1. wurtzite GaN (P63mc), Al on Ga's site next to a vacancy of Ga, charge -2, spin 1/2, about C1 symmetry, nucleus: N with 4 Ga at 1.94 to 1.96 Å, 2.97 Å from the atom with the most spin: r²SCAN on HSE06 geometries (remark: in a test radical the isotropic part was over 25% off the all-electron value) isotropic ¹⁴N hyperfine coupling a 5.28 MHz, axial ¹⁴N hyperfine coupling b (A∥ = a + 2b) 2.21 MHz
2. L12 lanthanum tristannide, at the r2SCAN equilibrium geometry: LAK + Boltzmann transport with a constant mean free path (remark: the same calculation in r2SCAN missed its lab check) ordinary weak-field Hall coefficient at 295 K (negative if electron-like) -0.824 ×10⁻¹⁰ m³/C
3. clean (110) facet of W, reaction AcOH → C2H3O2* + H* (by C-H scission; AcOH = acetic acid), 1.13 nm² surface unit cell, gas-phase pressure of 10 Pa: transition-state theory on r²SCAN+rVV10 (remark: this method missed its lab check on sticking probabilities; the adsorbed molecule has a nearly broken bond) log10 of the prefactor of the reaction from the adsorbed state in s⁻¹ (250 °C) 12.9, log10 of the rate constant of the reaction from the adsorbed state in s⁻¹ (250 °C) 6.1
4. I elimination from adsorbed cyclo[CH(SiI)CHCHCHCH] to adsorbed cyclo[CH(Si)CHCHCHCH] plus adsorbed I on the Si-terminated NiSi2(111) surface: harmonic transition-state theory on RPBE//rev-vdW-DF2 log10 of the forward rate constant in s⁻¹ (200 °C) 10.6, log10 of the forward rate constant in s⁻¹ (300 °C) 10.9, log10 of the forward rate constant in s⁻¹ (400 °C) 11.2, log10 of the backward rate constant in s⁻¹ (300 °C, per site at unit coverages) 10.3
5. wurtzite-type ZnO containing 4.17 at.% substitutional sulfur on an anion basis, variable-cell relaxation to zero stress, Zn48O46S2 supercell, single-domain state: PBEsol (remark: not checked against measurements) piezoelectric constant e33 1.22 C/m², piezoelectric constant e31 -0.62 C/m², piezoelectric constant e15 -0.48 C/m², piezoelectric constant e31,f of a clamped film -1.22 C/m²
6. gaseous Mo(EtCp)2, name: bis(ethylcyclopentadienyl)molybdenum: ωB97M-V without VV10//ωB97X-D3(BJ) dipole moment 0.89 D
7. polar orthorhombic (Pca21) Hf0.5Zr0.5O2 with Sm on 12.5% of the cation sites and compensating vacancies on 3.12% of the O sites, stress-free, one quasi-random Hf14Zr14Sm4O62 cell: LDA (remark: not checked against measurements; the polar phase is strongly distorted) Hill bulk modulus 219 GPa, Hill shear modulus 89 GPa
8. diamond cubic silicon (Fd-3m), silver–hydrogen complex (Ag_Si–H_i), charge +1, spin 1/2, about C1 symmetry, nucleus: Si with 4 Si at 2.35 to 2.36 Å, 3.74 Å from the atom with the most spin: PBEsol on HSE06 geometries (remark: the isotropic part lacks core polarization) isotropic ²⁹Si hyperfine coupling a -13.6 MHz, axial ²⁹Si hyperfine coupling b (A∥ = a + 2b) -3.87 MHz
9. O vacancy with one H inside, in amorphous InGaO (cation ratio In:Ga = 1:5), average for 9 sites, each surrounded by 1 In and 2 Ga, Fermi energy at the conduction band edge, chemical potentials set by ½O2 and ½H2: HSE06 (remark: a learned potential made the glass; not checked against measurements; some of its traps are shallow in r2SCAN, and may ionise in a larger cell) formation energy (charge -1) 4.44 eV
10. 180° domain wall on (11-20) in wurtzite-type ZnO containing an O vacancy, a-plane (armchair) inversion domain boundary, q = +2, one defect in every 116 Å² of boundary, no bowing during motion: PBEsol on r²SCAN+rVV10 geometries (remark: not checked against measurements; uncorrected for its images' field, which can attract the wall) barrier for the wall to step through the defect (easier direction) 0.679 eV, barrier for the wall to step through the defect (harder direction) 0.679 eV, highest overall climb for the wall to pass the defect (easier direction) 1.130 eV, highest overall climb for the wall to pass the defect (harder direction) 1.130 eV
11. non-crystalline Ga2O3, Ga atom (bonded to 5 O at 1.82 to 2.19 Å), pristine structure from quench run 3: r2SCAN (remark: such values missed their lab check; a learned potential made the glass; the sign means little, as η is near 1) quadrupole coupling C_Q of ⁷¹Ga 21.5 MHz, field-gradient asymmetry η 0.96
12. ordered Hf0.5Zr0.5O2 (Pc), nitrogen–vacancy complex (N_O–V_O), polar orthorhombic phase, Hf and Zr in alternate (001) planes, charge 0, spin 1/2, on the O site with 1 Hf and 2 Zr at a mean 2.11 Å and the O site with 2 Hf and 2 Zr at a mean 2.19 Å, about C1 symmetry, nucleus: O with 2 Hf at 2.04 to 2.13 Å and 1 Zr at 2.16 Å, 3.19 Å from the atom with the most spin: PBEsol on HSE06 geometries isotropic ¹⁷O hyperfine coupling a -10.7 MHz, axial ¹⁷O hyperfine coupling b (A∥ = a + 2b) -3.48 MHz, quadrupole coupling eQVzz/h of ¹⁷O 1.15 MHz, net spin on the atom (in its Voronoi cell) 0.047 electrons
13. 2L MoSe2 (R-type, AbA BcB → AbA CaC sliding), under -4% biaxial strain, stacking listed bottom to top, anions in uppercase: r²SCAN+rVV10 (remark: not checked against measurements) peak interlayer shear stress 393 MPa, 2D elastic constant C11 of one layer 162.5 N/m, 2D elastic constant C12 of one layer 34.4 N/m
14. baddeleyite-type hafnia, oxygen-site sulfur, at the O site with 3 Hf neighbors (average distance 2.08 Å), spin moment 0 μB in the +6 charge state and 1 μB in the +5 charge state, with the +5 charge state in a metastable structure: HISS (remark: it has rearranged away from the named sites; the same atoms are lower as another defect; one charge is never the lowest (negative U); an unsure charge correction; the host also self-traps holes; such values missed their lab check) vertical emission energy if radiative (hole capture at charge +5) 0.47 eV, vertical photoionization energy (hole release from charge +6) 5.19 eV
15. an isolated pair of neutral Ne and Os atoms, lowest electronic state found, spin-unrestricted: scalar-relativistic Hartree-Fock (remark: unlike r2SCAN's) net number of unpaired spins (1.5 Å apart) 4, net number of unpaired spins (1.6 Å apart) 4
16. gas-phase dissociative ionization e⁻ + SiI(OMe)3 → Si(OMe)3⁺ + I + 2 e⁻: r²SCAN-D4//ωB97X-D3(BJ) (remark: not checked against measurements) thermochemical threshold energy at 0 K 9.70 eV
17. decomposition of surface-bound Al(N(CH3)2)(C5H5) into adsorbed Al(N(CH3)2) and cyclopentadienyl fragments on the (111) face of Al3Sc terminated by aluminum and scandium: optB88-vdW//rev-vdW-DF2 (remark: the same calculation in rev-vdW-DF2 missed its lab check) activation barrier from the adsorbed reactant 0.48 eV
18. the (-211) twin boundary in monoclinic ZrO2: r2SCAN (remark: a lower structure may exist) shortest O-O distance 2.45 Å, shortest O-Zr distance 1.96 Å, shortest Zr-Zr distance 3.27 Å
19. an isolated pair of neutral Kr and Au atoms, lowest electronic state found: scalar-relativistic r²SCAN highest occupied orbital energy (0.8 Å apart) -2.33 eV, highest occupied orbital energy (0.9 Å apart) -2.55 eV, highest occupied orbital energy (1 Å apart) -2.81 eV, highest occupied orbital energy (1.1 Å apart) -3.06 eV, highest occupied orbital energy (1.2 Å apart) -3.28 eV, highest occupied orbital energy (1.3 Å apart) -3.46 eV
20. atomic H adsorbed on Ru(0001), with a full layer of H in fcc hollows, areal density of adsorbates: 0.99 nm⁻²: RPA@PBEsol//r²SCAN+rVV10 (remark: not checked against measurements) adsorption energy (negative if bound) -1.98 eV
21. SiC (silicon carbide) (P6_3mc), Ti_Si substitutional defect at a (0001) double Shockley SF (DSSF) with (6,2) stacking, 4H polytype, Zhdanov notation read towards the Si face, charge state 0: r²SCAN (VASP) relaxation volume (far from the fault) 5.3 Å³
22. Cu in place of one Rh atom 0.7 Å below the stepped Rh(211) surface: BEEF-vdW on rescaled rev-vdW-DF2 geometries (remark: the same calculation in rev-vdW-DF2 missed its lab check on pure metals) substitution energy (Cu taken from solid Cu, Rh returned to solid Rh) -0.10 eV, segregation energy (from the like site 4.5 Å deep, negative if this site is favored) -0.46 eV
23. the Mo vacancy on bcc Mo(110), ideal cut: r2SCAN (remark: this method missed its lab check on pure metals' adatoms) migration barrier (along [001]) 1.39 eV, activation energy of diffusion, formation plus migration (along [001]) 2.90 eV, migration barrier (across [001]) 1.39 eV, activation energy of diffusion, formation plus migration (across [001]) 2.90 eV
24. NH2/H-terminated AlN(10-10) (one NH2 on each top-layer Al, one H on each top-layer N), N atom (in C2H7AlN; bonded to 2 H and Al; accepting 2 H bonds from N, donating an H bond to N) of the adsorbed product of the step N-AlEt2* + NH3 → N-AlEt(NH2)* + C2H6 (earlier: AlEt3 monomer binds at N-H and loses Et as C2H6), adsorbed at an areal density of 1.08/nm²: HSE06 ΔSCF on r²SCAN+rVV10 geometries (remark: its lab check passed, but had no case like this; the product may have lower forms) core-level N 1s binding energy (from the vacuum level of the adsorbate-free surface, calibrated to one measured line) 401.68 eV, core-level N 1s binding-energy shift (relative to the substrate's own line) 0.74 eV
25. a-InGaZnO (In:Ga:Zn = 2:1:1), O atom (bonded to 3 In; to 3 In and 1 Ga without the defect; 1.45 Å from the defect) at interstitial H (charge -1; as a hydroxyl; nearest metals Ga at 2.4 Å, In at 2.7 Å, In at 2.7 Å, In at 2.8 Å and In at 2.8 Å): LAK on r²SCAN geometries (remark: such values missed their lab check; a learned potential made the glass; metals trap two of the electrons, and in HSE06 such forms are almost never as stable as charge +1) quadrupole coupling C_Q of ¹⁷O 3.20 MHz
26. intermediate in the aqueous cleavage of the Si-C bond of Si(OH)3-CH3 (a cluster model of a low-k organosilicate) by HF with H3O⁺, 3 further explicit waters, etchant at 1 mol/L, its parts already together, associative path; at this point: adduct: ωB97M-V/SMD//B3LYP-D4 Si-C Wiberg bond order (bond to the leaving group) 0.79, intrinsic atomic orbital charge on the central Si 1.84 e, intrinsic atomic orbital charge on the leaving C -0.93 e, Si-F Wiberg bond order (new bond) 0.51
27. Hf substituting for Zr at the 180° domain wall on (100) in ferroelectric orthorhombic (Pca2_1) ZrO2, with the tetragonal pattern reversed and the polar layers in register, charge 0, defect at (0, 0, 0) of the non-polar parent's cell, one defect per 51 Å² of wall, wall moving with oxygen crossing the cation plane: LDA on r²SCAN+rVV10 geometries (remark: not checked against measurements) barrier for the wall to step through the defect (easier direction) 0.119 eV, barrier for the wall to step through the defect (harder direction) 0.136 eV, highest overall climb for the wall to pass the defect (easier direction) 0.147 eV, highest overall climb for the wall to pass the defect (harder direction) 0.149 eV, barrier for the same area of wall without the defect 0.103 eV
28. aqueous [YF(OH)(H2O)6]⁺, dodecahedral, singlet: B3LYP-D4/C-PCM with no outer waters bond length from Y to F 2.128 Å, bond length from Y to hydroxide 2.185 Å, shortest bond length from Y to water 2.462 Å, longest bond length from Y to water 2.530 Å
29. aqueous cleavage of the B-N bond of B(OH)2-NHB(NH2)2 (a cluster model of boron nitride) by HF2⁻, 1 M etchant, 3 more waters treated explicitly, associative channel: ωB97M-V/C-PCM//B3LYP-D4 (remark: this method missed its lab check; the change with temperature is unreliable) log10 of the Eyring rate per bond in s⁻¹ (80 °C, 1 mol/L of etchant) 0.3
30. a-InGaZnO (In:Ga:Zn = 1:3:2), Zn atom (bonded to 5 O; to 4 O without the defect; 3.07 Å from the defect) at an O vacancy holding two H (charge 0; as two H on metals; the missing O was bonded to 1 Ga and 3 Zn; nearest metals Ga at 1.8 Å, Zn at 2.0 Å, Zn at 2.2 Å, Zn at 2.2 Å and Ga at 3.0 Å): LAK on r²SCAN geometries (remark: such values missed their lab check; a learned potential made the glass) quadrupole coupling C_Q of ⁶⁷Zn -18.3 MHz
31. aqueous conversion of [SrF(H2O)7]⁺ (distorted square antiprismatic, singlet) to [SrF(H2O)5]⁺ (octahedral, singlet), liquid water as the balancing species: LC-ωPBE-D3(BJ)/SMD//B3LYP-D4 with no outer waters (remark: not checked against measurements) standard Gibbs energy change at 25 °C 4.5 kJ/mol
32. gaseous c-C4F8, name: octafluorocyclobutane: ωB97M-V//ωB97X-D3(BJ) (remark: not checked against measurements) anion vertical detachment energy 1.84 eV